| formula | symmetry | system | expt. | functional | remark | electron affinity [eV] |
|---|---|---|---|---|---|---|
| Li4UO5 | I4/m | (110) surface, 18.9 Å film | - | DFT-HSE06 | - | 2.37 |
| rhombohedral AcOH | #166 | (10-10) slab, d_slab = 3.6 Å | - | DFT-HSE06 | - | 1.53 |
| orthorhombic Gd2Te3 | #62 | (001) slab, d_slab = 11.6 Å | - | DFT-HSE06 | - | 4.13 |
| orthorhombic NaIO3 | #62 | (100) slab, d_slab = 12.8 Å | - | SCAN+rVV10 | - | 3.34 |
| trigonal ZnCdBa2O2S2 | #156 | (11-20) slab, d_slab = 6.1 Å | - | PBEsol+D3(BJ) | - | 1.84 |
| Ag2CdSiS3Te | Cm | (010) surface, 3.9 Å film | - | TM | - | 3.61 |
| alpha-CaF2 | - | (311) slab, d_slab = 11.4 Å | - | DFT-r2SCAN | - | 1.08 |
| TiSnO3 | - | isolated sheet | - | DFT-r2SCAN | - | 3.21 |
| Cd3SnSe4 | I-42m | (100) surface, 9.4 Å film | - | DFT-r2SCAN | - | 5.25 |
| trigonal RaSb2O6 | #162 | (11-20) slab, d_slab = 8.0 Å | - | DFT-HSE06 | - | 4.02 |
| rhombohedral AlGa4As4Sb | #160 | (11-20) slab, d_slab = 6.1 Å | - | DFT-PBEsol | - | 4.88 |
| HfS2 | - | Ti dopant on a Hf site (Ti_Hf) in a sheet, doped with 25% titanium | - | vdW-DF2 | - | 5.77 |
| rhombohedral Cd5S2Se3 | #160 | (11-20) slab, d_slab = 8.5 Å | - | HISS | - | 3.97 |
| monoclinic La4N2O3 | #12 | (010) slab, d_slab = 5.5 Å | - | r2SCAN+rVV10 | - | 1.81 |
| monoclinic Al2GaIn3N6 | #5 | (100) slab, d_slab = 5.0 Å | - | DFT-HSE06 | - | 3.91 |
| trigonal SnLa2I2 | #164 | isolated sheet, thickness of 2 layers | - | r2SCAN+D3(BJ) | - | 4.18 |
| trigonal Bi2Zn2Ca | #164 | (10-11) slab, d_slab = 7.0 Å | - | DFT-PBEsol | - | 4.26 |
| tetragonal AlSb | #136 | (101) slab, d_slab = 11.3 Å | AlSb (zincblende, F-43m): electron affinity 3.6 eV (300 K) | DFT-r2SCAN | - | 4.01 |
| WTiSiC3 | P3m1 | (11-20) surface, 4.7 Å film | - | DFT-PBEsol | - | 4.42 |
| orthorhombic BiSr2RbO5 | #71 | (100) slab, d_slab = 8.5 Å | - | MS-PBEl | - | 2.38 |
| trigonal ZnCd2Se3 | #156 | (11-20) slab, d_slab = 4.2 Å | - | DFT-HSE06 | - | 3.44 |
| orthorhombic ZnCdMgSe3 | #44 | (010) slab, d_slab = 8.3 Å | - | DFT-PBEsol | - | 4.03 |
| trigonal Pb2MgS2Se | #156 | (11-20) slab, d_slab = 4.1 Å | - | WC | - | 2.94 |
| PbAt2 | R-3m | sheet, 3 layers | - | DFT (LDA) | - | 4.30 |
| Sr2AuN | R-3m | (11-20) surface, 7.6 Å film | - | HISS | - | 1.92 |
| RbMgAgTe2 | I-4m2 | (100) surface, 6.7 Å film | - | SOGGA | - | 2.99 |
| AlAgO2 | - | (100) thin film, approx. thickness 11 Å, Cu instead of the outermost Ag | - | DFT-PBEsol | - | 4.34 |
| VOF | P41212 | (001) surface, 4.6 Å film | - | DFT-HSE06 | - | 2.92 |
| BaCuSF | - | (100) film, about 8 Å thick, with Br for the outermost F | - | N12-SX | - | 2.66 |
| monoclinic CrLa2O6 | #15 | (001) slab, d_slab = 4.0 Å | - | BEEF-vdW | - | 3.07 |
| Bi2Se2Te | - | S dopant on a Se site (S_Se) (3-fold site) in a sheet, doped with 12.5% sulfur | - | BLYP | doubtful | 4.07 |
| monoclinic RbCsHOCl | #8 | (010) slab, d_slab = 6.5 Å | - | N12 | - | 1.86 |